Calculated properties

cubic NiMg (Pm-3m) | r2SCAN | energy of formation: -0.09 eV/atom
rhombohedral Nb3O (R-3c) | RPBE | adsorption energy of C by RPBE: 0.04 eV
monoclinic LaAs2P3 (P2_1/m) | HSE06 | computed band gap: 0.06 eV
cubic UTlF6 (Fm-3m) | r2SCAN+rVV10 (remark: the magnetic order is undecided) | largest atomic moment: 0.88 μB | magnetisation: 0.05 T | lead of parallel spins over the best other order: 0.0 meV per magnetic atom
Ca2SbH (P4/nmm) | r2SCAN+rVV10 | net moment: 0.00 μB/atom
monoclinic Cd3As2O8 (P2_1/c) | r2SCAN+rVV10 | net moment: 0.00 μB/atom
melilite-type ZnBa2Ge2OS6 | r2SCAN+rVV10 | net moment: 0.00 μB/atom
Ag8Ta(BC4N4)7(CN)4 (R3) | r2SCAN | bulk modulus: 13 GPa
tetragonal BiAg3Se4 (I-42m), (1 0 1) surface plane | r2SCAN+rVV10 (remark: perhaps lowered by a distortion) | surface energy: 0.35 J/m2
CoIr2Te6 (C2/m) | r2SCAN | volume: 24.6 Å³/atom
hexagonal InRhSm (P-62m) | r2SCAN (remark: 4f moments left out) | net moment: 0.00 μB/atom
ZnTe (P6422) | G0W0@r2SCAN (with r2SCAN's spin-orbit coupling added) | computed least direct gap by G0W0 with spin-orbit coupling: 1.44 eV | computed excess of the least direct gap over the band gap by G0W0 with spin-orbit coupling: 0.02 eV
orthorhombic GaFe3Si2 (P2_12_12_1) | r2SCAN | net moment: 0.74 μB/atom
cubic PbPdY (F-43m) | r2SCAN | bulk modulus: 83 GPa
Cd2ZnTe3 (Cc), start: r²SCAN | GW (G0W0@r2SCAN) | computed band gap: 2.00 eV
tetragonal ZnFe (P4/mmm), (1 0 1) surface plane | r2SCAN | work function: 4.71 eV